DFT results

silver tetrafluoroaurate (I4/mcm) by r2SCAN -> rms atomic displacement of silver per Cartesian direction at 0 K 0.046 Å, rms atomic displacement of gold per Cartesian direction at 0 K 0.035 Å, rms atomic displacement of fluorine per Cartesian direction at 0 K 0.070 Å
Cr2AlInO6 (R3) by r2SCAN+U -> rms atomic displacement of indium per Cartesian direction at 0 K 0.032 Å, rms atomic displacement of aluminum per Cartesian direction at 0 K 0.043 Å, rms atomic displacement of chromium per Cartesian direction at 0 K 0.035 Å, rms atomic displacement of oxygen per Cartesian direction at 0 K 0.050 Å
α-aluminum orthoarsenate by r2SCAN -> rms atomic displacement of aluminum per Cartesian direction at 0 K 0.047 Å, rms atomic displacement of arsenic per Cartesian direction at 0 K 0.038 Å, rms atomic displacement of oxygen per Cartesian direction at 0 K 0.064 Å
cupric selenate (P2_1/m) by r2SCAN -> rms atomic displacement of copper per Cartesian direction at 0 K 0.044 Å, rms atomic displacement of selenium per Cartesian direction at 0 K 0.036 Å, rms atomic displacement of oxygen per Cartesian direction at 0 K 0.061 Å
UNa2F6 (P-3) by r2SCAN+U -> rms atomic displacement of sodium per Cartesian direction at 0 K 0.073 Å, rms atomic displacement of uranium per Cartesian direction at 0 K 0.028 Å, rms atomic displacement of fluorine per Cartesian direction at 0 K 0.064 Å
elemental tantalum (Im-3m) by r2SCAN -> rms atomic displacement of tantalum per Cartesian direction at 0 K 0.030 Å
lithium europium tetraphosphate (C2/c) by r2SCAN -> rms atomic displacement of lithium per Cartesian direction at 0 K 0.082 Å, rms atomic displacement of europium per Cartesian direction at 0 K 0.034 Å, rms atomic displacement of phosphorus per Cartesian direction at 0 K 0.042 Å, rms atomic displacement of oxygen per Cartesian direction at 0 K 0.061 Å
YPt2Sn (P63/mmc) by r2SCAN -> rms atomic displacement of yttrium per Cartesian direction at 0 K 0.038 Å, rms atomic displacement of platinum per Cartesian direction at 0 K 0.032 Å, rms atomic displacement of tin per Cartesian direction at 0 K 0.036 Å